Calculated properties

| Formula | Space group | Functional | Remark | Log moment slope with log volume | Hydrostatic bulk modulus [GPa] |
|---|---|---|---|---|---|
| Rh₅VNb₄ | P4/mmm, #123 | r²SCAN | - | 2.52 | 235 |
| Mn₂LaSi₂B | P4/mmm, #123 | r²SCAN | - | 1.05 | 109 |
| In₃Sc₄ | R-3, #148 | r²SCAN | - | 0.37 | 70.6 |
| CrHo₃B₇ | Cmcm, #63 | r²SCAN | 4f moments left out | 1.33 | 171 |
| Cd₃Ce | Fm-3m, #225 | r²SCAN | - | 0.40 | 58.9 |
| VSnO₂ | C2/m, #12 | r²SCAN+U | - | 0.18 | 136 |
| antiperovskite SnFe₃N | - | r²SCAN | - | 1.22 | 144 |
| AlMnCu₂Te₄ | I-42m, #121 | r²SCAN+rVV10 | - | 0.48 | 54.7 |